Calculated properties

compound  case  functional  remark  C_Q(¹⁷O) [MHz]
reduced-density amorphous InGaZnO4 (ρ = 4.75 g cm⁻³)  O atom (bonded to 2 In and 1 Ga; 3.60 Å from the defect) at an O vacancy holding one H (charge -1; as H on metal; the missing O was bonded to 3 In; nearest metals In at 2.0 Å, In at 2.6 Å, In at 2.9 Å, Zn at 3.1 Å and In at 3.6 Å)  LAK on r2SCAN geometries  such values missed their lab check; a learned potential made the glass; metals trap two of the electrons, and in HSE06 such forms are almost never as stable as charge +1  4.08